PBE0-D3(BJ) predicts that the gas-phase reaction CaI2 → CaI + I has an interatomic distance from calcium to the iodine atom of the leaving ligand in the reactant of 2.820 Å, a summed Wiberg-Mayer bond order to the departing ligand of 0.45, a relaxed force constant of the breaking bond of 108 N/m, a QTAIM charge of the leaving ligand in the reactant of -0.79 e and a ΔE_elec for dissociation into unrelaxed fragments of 382 kJ mol⁻¹.

r2SCAN meta-GGA gives vacancy-mediated Mn diffusion in WC in #187 (on W's site, paired with a vacancy of W, rich limits set by the pure elements or spontaneous vacancies, ignoring other compounds) (remark: this method missed its lab check; diffusion in real samples may be far faster) a Q with thermal equilibrium vacancies (W-rich limit) of 9.94 eV and a Q with thermal equilibrium vacancies (C-rich limit) of 9.48 eV.

r2SCAN meta-GGA gives wurtzite AlN with La on 16.7% of the cation sites ((0001) film at +3% biaxial strain, one quasi-random Al40La8N48 cell) (remark: the same calculation in r2SCAN+rVV10 missed its lab check) a thickness-extensional coupling factor squared, k_t² of 7.7 %.

r2SCAN meta-GGA gives Mo in #229 (in shear on (112) along [11-1], other stresses relaxed) (remark: past the first instability in r2SCAN) a shear-induced dilatation at 28% shear strain of 2.9 %, a shear-induced dilatation at 31.5% shear strain of 3.4 %, a shear-induced dilatation at 35% shear strain of 3.9 %, a shear-induced dilatation at 38.5% shear strain of 4.5 % and a shear-induced dilatation at 42% shear strain of 5.0 %.